Calculations on rhombohedral Ga3AlP2As2 (R3m, No. 160) (+3% biaxial strain in (11-20), no Poisson relaxation) with DFT (LDA) yield an energy relative to the unstrained cell of 21.98 meV/atom and a mean in-plane stress, positive in tension of 5.239 GPa.
With DFT-PBEsol, we obtain for rhombohedral B7P2As3Sb2 (R3m, No. 160) ((11-20) in-plane biaxial strain of +2.4%) (remark: doubtful: two programs disagree under PBEsol) an energy relative to the unstrained cell of 16.51 meV/atom.
With PBEsol+D3(BJ), we obtain for tetragonal SrC2 ((001) in-plane biaxial strain of -3%) an energy relative to the unstrained cell of 14.91 meV/atom and a mean in-plane stress, positive in tension of -4.727 GPa.
With DFT (LDA), we obtain for β-Si3N4 (+1.5% biaxial strain in (0001), no Poisson relaxation) an energy relative to the unstrained cell of 8.562 meV/atom and a mean in-plane stress, positive in tension of 8.690 GPa.
Calculations on MgTiRuIr (F-43m) (+2% biaxial strain in the (111) plane, other dimensions held) with PET-MAD-S 1.6 (machine-learned potential) yield an energy relative to the unstrained cell of 13.51 meV/atom and a mean in-plane stress, positive in tension of 7.159 GPa.
Calculations on trigonal BeZnS2 (P3m1, No. 156) (uniaxial strain ε = -2% along [1-100]) with DFT-r2SCAN yield an energy relative to the unstrained cell of 2.680 meV/atom and a uniaxial stress, positive in tension of -2.417 GPa.
With DFT (LDA), we obtain for YAgSe2 (C2/m) (-1% biaxial strain in the (010) plane) an energy relative to the unstrained cell of 1.334 meV/atom and a mean in-plane stress, positive in tension of -0.861 GPa.
With PET-OMat-S (machine-learned potential), we obtain for WC-type MoP ((11-20) in-plane biaxial strain of -1.5%) an energy relative to the unstrained cell of 9.767 meV/atom and a mean in-plane stress, positive in tension of -7.184 GPa.
Calculations on trigonal AlSiCN (P3m1, No. 156) ((11-20) in-plane biaxial strain of +1.5%) with DFT (LDA) yield an energy relative to the unstrained cell of 6.794 meV/atom and a mean in-plane stress, positive in tension of 7.184 GPa.
With r2SCAN+D3(BJ), we obtain for trigonal ordered In0.5Ga0.5Se (P3m1, No. 156) (+1.5% [11-20]/[0001] shear strain) an energy relative to the unstrained cell of 0.173 meV/atom and a shear stress of 0.136 GPa.
Calculations on 2H-WSe2 (uniaxially strained by -3% along [0001], zero transverse strain) with r2SCAN+D3(BJ) yield an energy relative to the unstrained cell of 3.920 meV/atom and a uniaxial stress, positive in tension of -2.115 GPa.
Calculations on rhombohedral Na2Li2CaP2 (R-3m, No. 166) (uniaxial strain ε = -1.6% along [1-100]) with DFT-r2SCAN yield an energy relative to the unstrained cell of 1.386 meV/atom and a uniaxial stress, positive in tension of -1.447 GPa.
Calculations on cubic Fr2AgGaF6 (Fm-3m, No. 225) ((111) in-plane biaxial strain of -0.75%) with DFT-r2SCAN yield an energy relative to the unstrained cell of 0.479 meV/atom and a mean in-plane stress, positive in tension of -0.585 GPa.
With r2SCAN+D3(BJ), we obtain for monoclinic LiYCl4 (C2/m, No. 12) (uniaxially strained by +2% along [010], zero transverse strain) an energy relative to the unstrained cell of 1.717 meV/atom and a uniaxial stress, positive in tension of 1.087 GPa.
Calculations on tetragonal MgCd2Be2Te5 (I-4m2, No. 119) (+3.38% [001]/[110] shear strain) with DFT-PBEsol yield an energy relative to the unstrained cell of 2.178 meV/atom and a shear stress of 0.719 GPa.
Calculations on beta-HgS (F-43m, No. 216) (uniaxially strained by +1% along [001], zero transverse strain) with DFT-r2SCAN yield an energy relative to the unstrained cell of 0.542 meV/atom and a uniaxial stress, positive in tension of 0.669 GPa.
Calculations on monoclinic Cs2SiS3 (C2/m, No. 12) (uniaxial strain ε = -2.25% along [010]) with DFT-PBEsol yield an energy relative to the unstrained cell of 1.805 meV/atom and a uniaxial stress, positive in tension of -0.823 GPa.
Calculations on C54 TiSi2 ((010) in-plane biaxial strain of +1%) with MACE-MPA-0 (machine-learned potential) yield an energy relative to the unstrained cell of 3.244 meV/atom and a mean in-plane stress, positive in tension of 3.609 GPa.
With vdW-DF-cx, we obtain for 3R-MoSe2 ((0001) in-plane biaxial strain of +2.4%) an energy relative to the unstrained cell of 15.28 meV/atom and a mean in-plane stress, positive in tension of 4.812 GPa.
Calculations on orthorhombic Ga4AlP4As (Imm2, No. 44) ((010) in-plane biaxial strain of +1.6%) with MACE-MPA-0 (machine-learned potential) yield an energy relative to the unstrained cell of 5.352 meV/atom and a mean in-plane stress, positive in tension of 2.468 GPa.
With DFT-PBEsol, we obtain for AgSn2 (Fm-3m) (-0.8% biaxial strain in the (111) plane) an energy relative to the unstrained cell of 0.348 meV/atom and a mean in-plane stress, positive in tension of 0.057 GPa.
Calculations on tetragonal Mg2CdZnO4 (I-42m, No. 121) ((001) in-plane biaxial strain of +1.6%) with rev-vdW-DF2 yield an energy relative to the unstrained cell of 1.509 meV/atom and a mean in-plane stress, positive in tension of 1.157 GPa.
Calculations on MoPt2 (Immm) (-1.5% uniaxial strain along [100]) with MEAM (force field) yield an energy relative to the unstrained cell of 3.081 meV/atom and a uniaxial stress, positive in tension of -4.262 GPa.
With r2SCAN+rVV10, we obtain for trigonal Mg5ZnTe6 (P-31m, No. 162) (uniaxially strained by +2% along [0001], zero transverse strain) an energy relative to the unstrained cell of 3.217 meV/atom and a uniaxial stress, positive in tension of 1.991 GPa.
With DFT-PBEsol, we obtain for rhombohedral Sn4SSeTe2 (R3m, No. 160) ((11-20) in-plane biaxial strain of +3.6%) (remark: doubtful: the cells may differ in a second way, such as a distortion that only some of them made, so their differences needn't come from the stated change) an energy relative to the unstrained cell of 15.38 meV/atom.
With optB86b-vdW, we obtain for tetragonal ordered Sn0.5Ge0.5O2 (I-4m2, No. 119) ((001) in-plane biaxial strain of -2.4%) an energy relative to the unstrained cell of 11.40 meV/atom and a mean in-plane stress, positive in tension of -6.019 GPa.
With Stillinger-Weber (force field), we obtain for trigonal Hg3Zn5S5Se3 (P3m1, No. 156) (+2.4% biaxial strain in (0001), no Poisson relaxation) an energy relative to the unstrained cell of 13.51 meV/atom and a mean in-plane stress, positive in tension of 3.860 GPa.
With PET-OMAD-S+D3(BJ) (machine-learned potential), we obtain for 21R-SiC (R3m) (+1.2% uniaxial strain along [1-100]) an energy relative to the unstrained cell of 2.042 meV/atom and a uniaxial stress, positive in tension of 5.325 GPa.
With DFT-PBEsol, we obtain for orthorhombic LaTaO4 ((100) in-plane biaxial strain of -3%) an energy relative to the unstrained cell of 16.84 meV/atom and a mean in-plane stress, positive in tension of -6.894 GPa.
With AM05, we obtain for NaCl-type SrS (uniaxially strained by +1.6% along [111], zero transverse strain) an energy relative to the unstrained cell of 1.863 meV/atom and a uniaxial stress, positive in tension of 1.362 GPa.
Calculations on trigonal TiSiC2 (P3m1, No. 156) (uniaxial strain ε = -3% along [0001]) with PET-MAD-S 1.6 (machine-learned potential) yield an energy relative to the unstrained cell of 5.449 meV/atom and a uniaxial stress, positive in tension of -4.567 GPa.
Calculations on orthorhombic BiInO3 (Pna21, No. 33) ((010) in-plane biaxial strain of +0.5%) with DFT-r2SCAN yield an energy relative to the unstrained cell of 0.381 meV/atom and a mean in-plane stress, positive in tension of 0.866 GPa.